Simulation summary

Crystal & System & Method & Ground-state Bader charge of Hf [e] & q$_{Bader}$(Hf) with the core hole (hole charge included) [e] \\
\hline
hydroxylated monoclinic HfO$_{2}$($\bar{1}$11) surface (2.3 terminal OH/nm², 2.3 bridging OH/nm²) & surface Hf atom (bonded to 6 O, and to O of the adsorbate; 1.8 Å below the adsorbate-free surface's top heavy atom) beside intact adsorbed H2O, adsorption density 0.76 nm⁻² & r2SCAN on r2SCAN+rVV10 geometries & 2.67 & 2.81 \\